compound	symmetry	system	method	remark	surface energy per unit area [J/m^2]
NaO	Cmce	(110) surface, 10.7 Å film	PBEsol+D3	doubtful: it includes the strain energy of another functional's geometry	0.85
AgCu₄Al₂(100)	I4/mmm, no. 139	film thickness 7.5 Å	PBEsol	-	1.71
BaAg2In2	P4/nmm	(100) surface, 9.5 Å film	r2SCAN	doubtful: the cells may differ in a second way, such as a distortion that only some of them made, so their differences needn't come from the stated change	0.69
AgZn₄(001)	Immm, no. 71	film thickness 6.8 Å	PBEsol	-	1.23
Hf3Ge2	P4/mbm	(101) surface, 4.9 Å film	HSE06	doubtful: it includes the strain energy of another functional's geometry	2.23
TiSiC2	R3m	(11-20) surface, 6.3 Å film	PBEsol	doubtful: the cells may differ in a second way, such as a distortion that only some of them made, so their differences needn't come from the stated change	1.87
SbAlTe₃(010)	P2₁/m, no. 11	film thickness 4.0 Å	SCAN	doubtful: it includes the strain energy of another functional's geometry	0.14
ScPt₂In(110)	Fm3̄m, no. 225	film thickness 6.9 Å	PET-MAD-S 1.6 (machine-learned potential)	-	1.07
MnFe₂Co₃(010)	Cmmm, no. 65	film thickness 4.0 Å	PBEsol	-	2.57
Ag₂PdCoF₆(110)	P1̄, no. 2	film thickness 6.4 Å	PBEsol+U	doubtful: it includes the strain energy of another functional's geometry	0.80
CoPd₂Ni(112̄0)	R3m, no. 160	film thickness 6.6 Å	PBEsol	-	2.08
NbVO₅(010)	P2₁/m, no. 11	film thickness 5.5 Å	MACE-MPA-0 (machine-learned potential)	-	0.47